Computed values

freestanding (112)-oriented tetragonal ZrO$_2$ (P42/nmc) thin film with a thickness of 16 cation layers, indexed on a 3.6 × 3.6 × 5.2 Å cell, bare
functional: r2SCAN+rVV10
remark: this method missed its lab check
change from the bulk in the spacing between cation layers 1 and 2 (counted from the surface, mean of both faces): -16.1 %
change from the bulk in the spacing between cation layers 2 and 3 (counted from the surface, mean of both faces): 9.8 %
change from the bulk in the spacing between cation layers 3 and 4 (counted from the surface, mean of both faces): -1.6 %
change from the bulk in the spacing between cation layers 4 and 5 (counted from the surface, mean of both faces): 0.4 %
change from the bulk in the spacing between cation layers 5 and 6 (counted from the surface, mean of both faces): 0.1 %
change from the bulk in the spacing between cation layers 6 and 7 (counted from the surface, mean of both faces): 0.0 %

free-standing HfO$_2$ slab (parent phase: polar orthorhombic Pca21, orientation: (011), cation layers: 8), polar axis c, 1×2 cell, with 3 × (OH⁻ added on the positive face and H⁺ added on the negative face) per 74 Å² cell
functional: r2SCAN+rVV10
remark: not checked against measurements; it may have no barrier to the lower form; only metastable
change from the bulk in the spacing between cation layers 1 and 2 (counted from the polarization's positive face): -14.4 %
change from the bulk in the spacing between cation layers 2 and 3 (counted from the polarization's positive face): 6.9 %
change from the bulk in the spacing between cation layers 3 and 4 (counted from the polarization's positive face): -2.4 %
change from the bulk in the spacing between cation layers 4 and 5 (counted from the polarization's positive face): 0.9 %
change from the bulk in the spacing between cation layers 5 and 6 (counted from the polarization's positive face): -0.3 %
change from the bulk in the spacing between cation layers 6 and 7 (counted from the polarization's positive face): 2.3 %

free-standing Hf$_{0.5}$Zr$_{0.5}$O$_2$ slab (parent phase: polar orthorhombic Pca21, orientation: (001), cation layers: 8), polar axis c, Hf and Zr in alternate planes, in-plane lattice relaxed, with areas as cut, bare, faces named by its polarization as cut
functional: r2SCAN+rVV10
remark: this method missed its lab check; the film left that phase as it relaxed, and what it became depends on the search
change from the bulk in the spacing between cation layers 1 and 2 (counted from the polarization's positive face): -3.8 %
change from the bulk in the spacing between cation layers 2 and 3 (counted from the polarization's positive face): 12.6 %
change from the bulk in the spacing between cation layers 3 and 4 (counted from the polarization's positive face): -4.5 %
change from the bulk in the spacing between cation layers 4 and 5 (counted from the polarization's positive face): 12.2 %
change from the bulk in the spacing between cation layers 5 and 6 (counted from the polarization's positive face): -4.5 %
change from the bulk in the spacing between cation layers 6 and 7 (counted from the polarization's positive face): 12.6 %